| crystal | system | method | remark | result |
|---|---|---|---|---|
| Ti on Hf's site in a stack of amorphous HfO2 between TiN(001) electrodes with 5.2 more O per nm² | 9.6 Å from the electrode's outer plane at interface 2, in the amorphous HfO2, at a site bonded to 7 O, 8.6×10¹³ per cm² | LAK | one site in one model | charge state at the electrode's Fermi level 0.00 e; number of Bader electrons that the electrode gains from the defect -0.04; Bader charge of the Ti atom 2.34 e |
| interstitial H in a stack of amorphous HfO2 and amorphous SiO2 between TiN(001) electrodes with 1.7 more O per nm² | 10.9 Å from the electrode's outer plane at interface 1 (with the amorphous HfO2) and 1.4 Å from the boundary between the oxides, in the amorphous HfO2, 8.6×10¹³ per cm² | HSE06 hybrid DFT | one site in one model; the charge is unsure | charge state at the electrode's Fermi level -1 e |
| an O vacancy in a stack of orthorhombic Hf0.5Zr0.5O2 between W(001) electrodes with 6.0 more O per nm² | 7.1 Å from the electrode's outer plane at interface 1, in the orthorhombic Hf0.5Zr0.5O2, at a site bonded to 1 Hf + 2 Zr, 7.5×10¹³ per cm² | HSE06 hybrid DFT | one site in one model; only metastable here; another charge is nearly as low | charge state at the electrode's Fermi level 1 e; number of Bader electrons that the electrode gains from the defect 0.40; shortest distance across the vacancy, Hf-Zr 3.61 Å |
| Al on Hf's site in a stack of amorphous HfO2 between Ru(0001) electrodes | 8.5 Å from the electrode's outer plane at interface 1, in the amorphous HfO2, at a site bonded to 7 O, 10.5×10¹³ per cm² | HSE06 hybrid DFT | one site in one model; the defect moves or rebonds away from this site; run without spin | charge state at the electrode's Fermi level -1 e; number of Bader electrons that the electrode gains from the defect -0.40; length of the Al atom's shortest bond, to O 1.84 Å; Bader charge of the Al atom 2.57 e |
| Al on Hf's site in a stack of monoclinic HfO2(001) between Ti3AlC(001) electrodes | 5.2 Å from the electrode's outer plane at interface 1, in the monoclinic HfO2, at a site bonded to 7 O, 7.5×10¹³ per cm² | r2SCAN meta-GGA | one site in one model | charge state at the electrode's Fermi level -1 e; number of Bader electrons that the electrode gains from the defect -0.13; Bader charge of the Al atom 2.60 e; length of the Al atom's shortest bond, to O 1.87 Å |
| single missing O atom in a stack of amorphous SiO2 between two Pt(111) electrodes | 5.8 Å from the electrode's outer plane at interface 1, in the amorphous SiO2, at a site bonded to 2 Si, 9.9×10¹³ per cm² | r2SCAN meta-GGA | one site in one model | charge state at the electrode's Fermi level 0.00 e; number of Bader electrons that the electrode gains from the defect -0.04; shortest distance across the vacancy, Si-Si 2.43 Å |
| interstitial H in a stack of amorphous Al2O3 sandwiched between TiN(001) electrodes | 7.4 Å from the electrode's outer plane at interface 1, in the amorphous Al2O3, 8.6×10¹³ per cm² | HSE06 hybrid DFT | one site in one model | charge state at the electrode's Fermi level -1 e; number of Bader electrons that the electrode gains from the defect -0.68; length of the H atom's shortest bond, to Al 1.62 Å; Bader charge of the H atom -0.77 e |
| Al_Hf in the W(110)/a-HfO2/W(110) stack with 6.2 excess O per nm² | 9.3 Å from the electrode's outer plane at interface 2, in the amorphous HfO2, at a site bonded to 7 O, 8.8×10¹³ per cm² | LAK | one site in one model | charge state at the electrode's Fermi level -1 e; number of Bader electrons that the electrode gains from the defect -0.40; Bader charge of the Al atom 2.58 e |
| an O vacancy in a stack of orthorhombic Hf0.5Zr0.5O2 between TiN(111) electrodes with 5.6 more O per nm² | 7.1 Å from the electrode's outer plane at interface 1, in the orthorhombic Hf0.5Zr0.5O2, at a site bonded to 2 Hf + 1 Zr, 6.3×10¹³ per cm² | LAK | one site in one model; the oxide holds a little charge at the Fermi level | charge state at the electrode's Fermi level -1 e |
| O vacancy in a stack of monoclinic HfO2(010) sandwiched between Mo(110) electrodes, with an excess of 5.6 O per nm² | 4.7 Å from the electrode's outer plane at interface 2, in the monoclinic HfO2, at a site bonded to 3 Hf, 9.4×10¹³ per cm² | HSE06 hybrid DFT | one site in one model | charge state at the electrode's Fermi level 1 e; number of Bader electrons that the electrode gains from the defect 0.40; shortest distance across the vacancy, Hf-Hf 3.42 Å |
| interstitial O in a stack of monoclinic HfO2(010) between Pt(111) electrodes | 9.6 Å from the electrode's outer plane at interface 2, in the monoclinic HfO2, 9.4×10¹³ per cm² | LAK | one site in one model; includes a false magnetism of the electrode | charge state at the electrode's Fermi level -2 e; number of Bader electrons that the electrode gains from the defect -0.82; Bader charge of the O atom -1.35 e |
| N in place of O in the a-SiO2 stack between Ru(0001) electrodes, with an added 1.1 O/nm² | 9.7 Å from the electrode's outer plane at interface 1, in the amorphous SiO2, at a site bonded to 2 Si, 10.5×10¹³ per cm² | r2SCAN meta-GGA | one site in one model | charge state at the electrode's Fermi level -1 e; number of Bader electrons that the electrode gains from the defect -0.61; Bader charge of the N atom -2.34 e; length of the N atom's shortest bond, to Si 1.7 Å |
| oxygen vacancy in TaN(001)/a-Al2O3/TaN(001) stack (+4.8 O/nm²) | 5.7 Å from the electrode's outer plane at interface 2, in the amorphous Al2O3, at a site bonded to 3 Al, 8.0×10¹³ per cm² | r2SCAN meta-GGA | one site in one model | charge state at the electrode's Fermi level 0.00 e; shortest distance across the vacancy, Al-Al 2.70 Å |
| single missing O atom in a stack of amorphous Al2O3 between two Mo(110) electrodes | 7.4 Å from the electrode's outer plane at interface 1, in the amorphous Al2O3, at a site bonded to 3 Al, 8.9×10¹³ per cm² | HSE06 hybrid DFT | one site in one model | charge state at the electrode's Fermi level 2 e; number of Bader electrons that the electrode gains from the defect 0.68; shortest distance across the vacancy, Al-Al 3.09 Å |
| V_O in an a-SiO2 stack with W(110) electrodes on both sides and 1.8 excess O/nm² | 7.5 Å from the electrode's outer plane at interface 1, in the amorphous SiO2, at a site bonded to 2 Si, 8.8×10¹³ per cm² | HSE06 hybrid DFT | one site in one model | charge state at the electrode's Fermi level 0.00 e; number of Bader electrons that the electrode gains from the defect 0.15; shortest distance across the vacancy, Si-Si 2.43 Å |
| O_i in the W(110)/a-Al2O3/W(110) stack with 6.2 excess O per nm² | 8.6 Å from the electrode's outer plane at interface 1, in the amorphous Al2O3, 8.8×10¹³ per cm² | LAK | one site in one model | charge state at the electrode's Fermi level -2 e |
| substitutional N_O in the a-ZrO2-based stack between TiN(001) electrodes, O excess 5.2 nm⁻² | 9.7 Å from the electrode's outer plane at interface 2, in the amorphous ZrO2, at a site bonded to 4 Zr, 8.6×10¹³ per cm² | r2SCAN meta-GGA | one site in one model; the defect moves or rebonds away from this site | charge state at the electrode's Fermi level -1 e; number of Bader electrons that the electrode gains from the defect -0.31; Bader charge of the N atom -1.70 e; length of the N atom's shortest bond, to Zr 2.08 Å |
| O vacancy in a TaN(001)/amorphous HfO2/TaN(001) stack | 5.7 Å from the electrode's outer plane at interface 2, in the amorphous HfO2, at a site bonded to 4 Hf, 8.0×10¹³ per cm² | r2SCAN meta-GGA | one site in one model | charge state at the electrode's Fermi level 0.00 e; number of Bader electrons that the electrode gains from the defect -0.01; shortest distance across the vacancy, Hf-Hf 3.20 Å |
| single missing O atom in a stack of amorphous Al2O3 between two Ru(0001) electrodes | 7.1 Å from the electrode's outer plane at interface 1, in the amorphous Al2O3, at a site bonded to 3 Al, 10.5×10¹³ per cm² | LAK | one site in one model; the charge is unsure | charge state at the electrode's Fermi level 2 e |
| single missing O atom in a stack of amorphous Al2O3 between two Pt(111) electrodes | 5.6 Å from the electrode's outer plane at interface 1, in the amorphous Al2O3, at a site bonded to 4 Al, 9.9×10¹³ per cm² | HSE06 hybrid DFT | one site in one model; the defect moves or rebonds away from this site; only metastable here; run without spin | charge state at the electrode's Fermi level 2 e; number of Bader electrons that the electrode gains from the defect 1.07; shortest distance across the vacancy, Al-Al 2.90 Å |
| Cl in place of O in the a-SiO2 stack between Mo(110) electrodes, with an added 1.8 O/nm² | 8.7 Å from the electrode's outer plane at interface 1, in the amorphous SiO2, at a site bonded to 2 Si, 8.9×10¹³ per cm² | LAK | one site in one model; the defect moves or rebonds away from this site; another charge is nearly as low | charge state at the electrode's Fermi level 0.00 e; number of Bader electrons that the electrode gains from the defect -0.04; Bader charge of the Cl atom -0.79 e |
| interstitial H in a stack of monoclinic HfO2(001) sandwiched between TaC(001) electrodes | 9.1 Å from the electrode's outer plane at interface 1, in the monoclinic HfO2, 7.5×10¹³ per cm² | HSE06 hybrid DFT | one site in one model | charge state at the electrode's Fermi level -1 e; number of Bader electrons that the electrode gains from the defect -0.36; length of the H atom's shortest bond, to Hf 1.95 Å; Bader charge of the H atom -0.53 e |